compound & space group & case & method & remark & quadrupolar coupling constant C$_{Q}$ of ¹¹⁵In [MHz] & η$_{EFG}$ & N↑ − N↓ in the atom's Voronoi cell [electrons] & s contribution to the site's PAW-sphere spin magnetisation [electrons] & p-projected spin magnetization within the atom's PAW sphere [electrons] & integrated d spin density inside the atomic PAW sphere [electrons] \\
\hline
bixbyite diindium trioxide & Ia$\bar{3}$ & C at the O position (CO), charge +3, spin 1/2, about C1 symmetry, nucleus: In with 6 O at 2.13 to 2.20 Å, 6.4 Å from the atom with the most spin & HSE06 & this charge is never the stable one & -117 & 0.56 & 0.004 & 0.002 & 0.001 & 0.001 \\